DFT results

crystal & symmetry & case & method & remark & result \\
\hline
m-HfO$_2$($\bar{1}$11) fluorinated to 18.3 F per nm² & - & reaction Hf* + 4 F* + 2 C2H6(g) → Hf vacancy + HfF2(C2H5)2(g) + 2 HF(g) at a top Hf atom (originally bonded to 6 F; already out on the surface, 6.3 Å from its lattice site), on a reconstructed surface, cell area 1.31 nm² & HSE06-D3(BJ)//r2SCAN+rVV10 & r2SCAN+rVV10 missed its lab check on which materials etch; the surface has many rebuilt forms, and lower ones may exist; the surface is metastable, as it has a lower form & overall reaction energy per atom removed 7.08 eV \\
amorphous indium-gallium oxide (3:1 In:Ga) & - & In atom (bonded to 5 O at 2.12 to 2.20 Å), melt-quench model no. 5, without defects & r2SCAN with semicore states & such values missed their lab check, which had only other elements; a learned potential made the glass & quadrupole coupling C_Q of ¹¹⁵In 285 MHz \\
O vacancy with added F near the interface of amorphous SiO$_2$ on β-Ga$_2$O$_3$($\bar{2}$01) & - & site 1.0 Å deep in the β-Ga$_2$O$_3$ layer from interface 1 & HISS & one site in one model; shallow levels aren't counted & stable charge across the gap of β-Ga2O3 1 e \\
W2C & P-31m & dissolved Li, rich limits set by the pure elements or spontaneous vacancies, ignoring other compounds & PBEsol on r2SCAN geometries & the same calculation in r2SCAN missed its lab check & equilibrium activation energy of diffusion by W vacancies, from its most stable site (W-rich) 4.87 eV; equilibrium activation energy of diffusion by W vacancies, from its most stable site (C-rich) 4.76 eV \\
α-cristobalite SiO2(101) with 4.9 single silanols per nm² & - & reaction O-BCl2* + N2H4 → O-BCl(NHNH2)* + HCl (co-reactant's ligand exchange; following O-H* + BCl3 → O-BCl2* + HCl; the grafted B is bonded to one O of the surface), 1.63 nm² cell & HSE06-D3(BJ)//r2SCAN+rVV10 & - & theoretical gap of the thin slab with its surface states (before the step) 7.48 eV; highest occupied level of the slab (before the step, relative to vacuum) -8.95 eV; lowest unoccupied level of the slab (before the step, relative to vacuum) -1.47 eV; theoretical gap of the thin slab with its surface states (after the step, with any gaseous product gone) 5.93 eV; highest occupied level of the slab (after the step, with any gaseous product gone, relative to vacuum) -7.28 eV; lowest unoccupied level of the slab (after the step, with any gaseous product gone, relative to vacuum) -1.34 eV \\
(011) face of the Pbcn phase of ZrO$_2$ & - & unpassivated, minimum-energy termination among those tried & r2SCAN+rVV10 & not checked against measurements; the Pbcn crystal isn't quite a minimum & surface energy 1.93 J/m² \\
Rh(CH$_2$CHCH$_2$)(CO)$_2$ + CH$_3$OH → RhH(CH$_2$CHCH$_2$)(CH$_3$O)(CO)$_2$ (gas phase, oxidative addition) & - & - & transition-state theory with Eckart tunneling on PBE0-D3(BJ)//ωB97X-D3(BJ) & the same calculation in ωB97M-V missed its lab check on rates; may be far slower at low pressure & log10 of the rate constant in cm³ molecule⁻¹ s⁻¹ (100 °C, high-pressure limit) -38.2; log10 of the rate constant in cm³ molecule⁻¹ s⁻¹ (200 °C, high-pressure limit) -33.2; log10 of the rate constant in cm³ molecule⁻¹ s⁻¹ (300 °C, high-pressure limit) -30.0; log10 of the rate constant in cm³ molecule⁻¹ s⁻¹ (400 °C, high-pressure limit) -27.6 \\
dissociation of adsorbed SiCl$_4$ into adsorbed SiCl$_3$ and adsorbed Cl on the Si-terminated (111) surface of NiSi$_2$ precovered with 5.2 Cl per nm² & - & surface cell area 1.15 nm² & rev-vdW-DF2 & - & Si-Cl distance in the transition state (breaking bond) 2.52 Å; magnitude of the transition state's imaginary frequency (rigid slab) 143 cm-1; net Bader charge on the adsorbate in the transition state -0.38 e; zero-point correction to the forward barrier -0.04 eV \\
monoclinic HfO2 & P21/c & Mg on Hf's site next to Sn on Hf's site, charge -1, spin 1/2, about C1 symmetry, nucleus: O with 3 Hf at 2.03 to 2.16 Å, 2.81 Å from the atom with the most spin & HSE06 & this charge is never the stable one & isotropic ¹⁷O hyperfine coupling a -6.97 MHz; axial ¹⁷O hyperfine coupling b (A∥ = a + 2b) -6.63 MHz; quadrupole coupling eQVzz/h of ¹⁷O -1.09 MHz; field-gradient asymmetry η 0.65; net spin on the atom (in its Voronoi cell) 0.036 electrons; net s spin on the atom (in its PAW sphere) 0.001 electrons \\
gas-phase dissociative ionization e⁻ + MgCp2(NH3) → MgCp(NH3)⁺ + Cp + 2 e⁻ & - & - & r2SCAN-D4//ωB97X-D3(BJ) & not checked against measurements & thermochemical threshold energy at 0 K 8.01 eV \\
C & Fd$\bar{3}$m & carbon–carbon defect pair (C$_{\mathrm{i}}$–C$_{\mathrm{i}}$), charge 0, C1 symmetry, further mode above the host's phonon bands: the 5th highest of 8 calculated, largest on a C with 4 C as neighbours & r2SCAN & the defect has a further local mode, which wasn't calculated & harmonic wavenumber 1425 cm-1 \\
amorphous indium-gallium oxide (1:1 In:Ga) & - & O atom (bonded to 1 In and 2 Ga; 3.05 Å from the defect) at an O vacancy (charge 0; the missing O was bonded to 1 In and 2 Ga; nearest metals Ga at 1.4 Å, In at 1.9 Å, Ga at 2.2 Å, In at 3.6 Å and Ga at 3.7 Å) & r2SCAN & such values missed their lab check; a learned potential made the glass & quadrupole coupling C_Q of ¹⁷O 5.34 MHz; field-gradient asymmetry η 0.43 \\